Computed values

Crystal	Symmetry	Case	experimental value	Method	Remark	Formation energy [eV/atom]
Ba3Cr2O7	Cmce	-	-	PBE+U	-	-2.65
WMo3S8	Pmm2	-	-	DFT-PBE	doubtful: it includes the strain energy of another functional's geometry	-0.86
SnPb3Te4	Pm-3m	-	-	DFT-r2SCAN	-	-0.44
B3 ZnO	-	-	ZnO (zincite, P63mc): formation enthalpy -1.8048 eV/atom (298 K)	SevenNet-l3i5 (machine-learned potential)	-	-1.43
WAlN	P4/nmm	-	-	DFT-r2SCAN	doubtful: it includes the strain energy of another functional's geometry	-0.13
Mg4MnO6 (magnesium manganese oxide)	R-3c	-	-	PBE+U	-	-2.55
Cd5Zn2S7 (cadmium zinc sulfide)	R3m	-	-	DFT-r2SCAN	doubtful: it includes the strain energy of another functional's geometry	-0.82
HfSiO4	F-43m	-	HfSiO4 (hafnon (zircon structure), I41/amd): formation enthalpy -2050.6 kJ/mol (298 K, drop solution calorimetry)	DFT-PBEsol	doubtful: it includes the strain energy of another functional's geometry	-2.98
Cd3ZnSe4	P21	-	-	r2SCAN+D4	doubtful: it includes the strain energy of another functional's geometry	-0.75
In4TeSeS2	R3m	-	-	SevenNet-0+D3(BJ) (machine-learned potential)	-	-0.47
HfGeO4	P-4m2	-	-	DFT-PBE	-	-2.27
MoReSe4 (molybdenum rhenium selenide)	P-6m2	-	-	PBE+D3(BJ)	-	-0.39
AlNbAs2Br2	P2/m	-	-	PET-OMat-S (machine-learned potential)	doubtful: it includes the strain energy of another functional's geometry	-0.31
YAlN2	P3m1	-	-	WC	doubtful: it includes the strain energy of another functional's geometry	-1.33
NbRu	Cmmm	-	-	PBE+SOC	-	-0.04
ThSi (thorium silicide)	Pm-3m	-	ThSi (Pnma): formation enthalpy -126 kJ/mol (298 K)	MACE-MPA-0 (machine-learned potential)	-	-0.43
KAlHf2O6 (potassium aluminum hafnium oxide)	P4/mmm	-	-	SevenNet-0 (machine-learned potential)	-	-2.50
Hf5CP4	R-3m	-	-	DFT-PBE	doubtful: it includes the strain energy of another functional's geometry	-1.15
AgCoSiO4	C222_1	-	-	PBE+U	-	-1.85
Nb3VSe8	P3m1	-	-	DFT-PBE	doubtful: it includes the strain energy of another functional's geometry	-0.81
La2C2IBr	-	2D sheet	-	MACE-MPA-0 (machine-learned potential)	-	-1.16
Lu3Sc5Te (lutetium scandium telluride)	P-62m	-	-	PET-OMat-S (machine-learned potential)	-	-0.27
TaCo6Ge6	P6/mmm	-	-	DFT-PBEsol	-	-0.30
Ge3Si3N8	P-6	-	-	DFT-PBE	doubtful: it includes the strain energy of another functional's geometry	-0.48